Calculated properties

HgAl2Se2 (R-3m, No. 166); HSE; calculated VBM–CBM gap 1.97 eV
Ga2SeS2 (Cm, No. 8); GW (G₀W₀@r2SCAN); calculated VBM–CBM gap 2.34 eV
Ti3Fe2Zn (P4/mmm, No. 123), at 7.5 GPa; HSEsol; calculated VBM–CBM gap 0.00 eV
Li4Cl3Br (Pm-3m, No. 221), -1.2% biaxial strain in the (001) plane; HSE; calculated VBM–CBM gap 7.33 eV
La3TaO7 (C2221, No. 20); GW (G₀W₀@PBEsol); calculated VBM–CBM gap 5.31 eV; vs experimental value: La3TaO7 (orthorhombic weberite, Cmcm): band gap 4.6 eV
WMoSn (I4/mmm, No. 139), -1% biaxial strain in the (001) plane; HSE12s; calculated VBM–CBM gap 0.00 eV
Ca3PBr3 (Pm-3m, No. 221), -1.5% uniaxial strain along [001]; HSEsol; calculated VBM–CBM gap 2.45 eV
AlB3P2As2 (P3m1, No. 156), -1% biaxial strain in the (0001) plane; HSE; calculated VBM–CBM gap 0.00 eV
Pt3Ge2 (P-3m1, No. 164); optB88-vdW; calculated VBM–CBM gap 0.00 eV
Cu2HgSnSe2Te2 (Fmm2), +1% uniaxial strain along [010], other dimensions held; HSE (remark: doubtful); calculated VBM–CBM gap 0.24 eV
Sc4S4TeSe (C2/m, No. 12); r2SCAN+rVV10; calculated VBM–CBM gap 1.49 eV
Ca3AlGa2Si2NbO14 (C2, No. 5); HSE; calculated VBM–CBM gap 5.42 eV
WRuAl (I4mm, No. 107); r²SCAN; calculated VBM–CBM gap 0.00 eV
Cu4HfTe4 (I-42m, No. 121); BLYP; calculated VBM–CBM gap 1.36 eV
Cu2O (Pn-3m, No. 224), +2.25% uniaxial strain along [111], other dimensions held; GLLB-SC; calculated VBM–CBM gap 1.02 eV; vs experimental value: unstrained Cu2O (Pn-3m): band gap 2.2 eV (0 K)
CoPtB2 (Amm2), on the lattice of CoNiB2; rMS-RPBEl; calculated VBM–CBM gap 0.00 eV
Na3Cd2Cl7 (I4/mmm, No. 139); LC-ωPBE; calculated VBM–CBM gap 9.17 eV
YLiS2 (P2/m, No. 10); HISS; calculated VBM–CBM gap 3.72 eV
YZrAg4 (Cmmm); r²SCAN; calculated VBM–CBM gap 0.00 eV
In4As2PSb (I-4, No. 82), +1% biaxial strain in the (001) plane; sX-LDA; calculated VBM–CBM gap 0.20 eV
GaAl2As3 (I-4m2, No. 119), +1.2% biaxial strain in the (110) plane; HSE; calculated VBM–CBM gap 1.99 eV
NaAgC2 (P-6m2); DD-RSH-CAM; calculated VBM–CBM gap 5.10 eV
YNiHgGe2 (I-4m2, No. 119), +1.5% biaxial strain in the (001) plane; r2SCAN+rVV10; calculated VBM–CBM gap 0.00 eV
delafossite YCuO2 (R-3m, No. 166); AM05; calculated VBM–CBM gap 2.70 eV; vs experimental value: YCuO2 (phase not stated): optical gap 3.5 eV